Simulation summary

## ordered Hf0.5Ti0.5SeTe (Pm), freestanding sheet, 1-layer
r2SCAN+D3(BJ) results
remark: doubtful
electron work function: 4.99 eV

## MnSb2F12 (P-1), freestanding sheet, 1-layer
LDA results
electron affinity: 6.63 eV

## ZnTiSb2 (R3m), sheet, 4 layers
PET-OMat-S+D3(BJ) (machine-learned potential) results
energy of cleavage: 0.64 J/m2

## GeSiN2O (Cm)
GGA-PBEsol results
unit-cell parameter a: 5.649 angstrom
b: 9.142 angstrom
unit-cell edge length c: 5.007 angstrom
conventional unit cell angle β: 90.51 degrees